Computed values

When a Se3 Ti2(10-11) slab (space group R-3c) (7.8 Å film) is calculated with HSE06 hybrid DFT, the electron affinity χ is 4.49 eV.
When an ordered Ba2Si0.5Ge0.5(11-20) slab (space group R-3m) (11.1 Å film) is calculated with r2SCAN+D3(BJ)-ATM, the electron affinity χ is 2.20 eV.
When the (010) surface of In2VO5 (space group Cmcm) (10.7 Å film) is calculated with HISS (remark: doubtful), the electron affinity χ is 5.23 eV.
We ran HSE06+D3 on a two-dimensional (2D) nanosheet of In1 S3 Si1 (space group C2/m) (1 layer) (remark: doubtful: this method may have relaxed the cell to another structure than the given one) and found that its electron affinity χ is 4.21 eV.
We ran HSE06 hybrid DFT on a Ge1 K2 Mg1 S4(100) slab (space group I-42m) (3.8 Å film) and found that its electron affinity χ is 2.73 eV.
We ran AM05 on a (010) film of Cs4RuO4 (about 13 Å thick (on the ordered crystal's own axes), with S for the outermost O) and found that its electron affinity χ is 1.14 eV.
We ran HISS+SOC on a two-dimensional (2D) nanosheet of Hf1 Pt2 S6 (space group R-3) (3 layers) and found that its electron affinity χ is 4.39 eV.
When a Br1 Cl5 Cs2 Ge1(100) slab (space group I4mm) (14.7 Å film) is calculated with r2SCAN meta-GGA, the electron affinity χ is 4.74 eV.
When an ordered PbS0.2Te0.8(11-20) slab (space group R-3m) (6.7 Å film) is calculated with r2SCAN meta-GGA, the electron affinity χ is 4.24 eV.
We ran PBEsol+D3(BJ) on an Au2 P1 Rb1 Se4(001) slab (space group I222) (13.1 Å film) and found that its electron affinity χ is 3.41 eV.
When a two-dimensional (2D) nanosheet of As1 Co1 O4 (space group C2/m) (4 layers) is calculated with HSE06+D3, the electron affinity χ is 5.22 eV.
We ran r2SCAN meta-GGA on an ordered AgCl0.5Br0.5(110) slab (space group I-42d) (8.5 Å film) and found that its electron affinity χ is 4.69 eV.
We ran DFT (PBEsol) on the (010) surface of In3As2Sb (space group Cmc21) (11.4 Å film) and found that its electron affinity χ is 4.26 eV.
When a Cd2 O1 S1(110) slab (space group I-42d) (7.7 Å film) is calculated with r2SCAN meta-GGA, the electron affinity χ is 4.66 eV.
We ran HSE06 hybrid DFT on an ordered Mg0.4Cd0.2Zn0.4Se(100) slab (space group I-4m2) (4.1 Å film) and found that its electron affinity χ is 3.22 eV.
When an ordered In0.6Ga0.4P(100) slab (space group C2) (13.5 Å film) is calculated with r2SCAN meta-GGA, the electron affinity χ is 3.34 eV.
When a Cl1 Cs1 O3(11-20) slab (space group R3m) (9.5 Å film) is calculated with HSE06@PBE, the electron affinity χ is 0.78 eV.
When a Be1 Hg5 Te6(010) slab (space group Cm) (13.5 Å film) is calculated with SCAN, the electron affinity χ is 4.45 eV.
We ran r2SCAN meta-GGA on a F3 Pb1(001) slab (space group Fm-3m) (18.0 Å film) and found that its electron affinity χ is 5.95 eV.
When a two-dimensional (2D) nanosheet of ordered SnS1.5Te0.5 is calculated with r2SCAN+SOC (remark: doubtful), the electron affinity χ is 5.66 eV.
When the (100) surface of NaO2Cl (space group C2/c) (8.7 Å film) is calculated with r2SCAN+rVV10, the electron affinity χ is 2.46 eV.
When an ordered In0.6Ga0.4P0.4As0.6(010) slab (space group Cm) (8.2 Å film) is calculated with r2SCAN meta-GGA, the electron affinity χ is 3.83 eV.
We ran optPBE-vdW on a Cd1 F6 Hf1(001) slab (space group Fm-3m) (8.4 Å film) and found that its electron affinity χ is 4.87 eV.
When a sheet of SnPtSe4 (space group C2/m) (3 layers) is calculated with rev-vdW-DF2, the electron affinity χ is 5.16 eV.
When a sheet of NaH3O2 (space group Pbca) (1 layer) is calculated with HSE06+D3, the electron affinity χ is 0.98 eV.
When an Al1 As2 In2 N1(100) slab (space group I-4m2) (4.0 Å film) is calculated with optPBE-vdW, the electron affinity χ is 4.42 eV.
When a Pt_Ni center in a sheet of F6 Ni1 Sn2 (1 in 4) is calculated with N12 (remark: doubtful), the electron affinity χ is 5.37 eV.
We ran r2SCAN+rVV10 on the (001) surface of MgHf2O5 (space group Cmcm) (15.5 Å film) and found that its electron affinity χ is 1.51 eV.
We ran mBEEF on the (001) surface of SrSeO4 (space group P21/c) (3.5 Å film) and found that its electron affinity χ is 2.89 eV.
We ran DFT (PBEsol) on a H2 Pd1 Rb2(001) slab (space group I4/mmm) (6.3 Å film) and found that its electron affinity χ is 0.84 eV.
We ran DFT-LDA on the (100) surface of GaAl4PAs4 (space group Imm2) (6.0 Å film) and found that its electron affinity χ is 5.10 eV.
When an Al1 N2 W1(11-20) slab (space group P3m1) (4.5 Å film) is calculated with MS-PBEl, the electron affinity χ is 3.17 eV.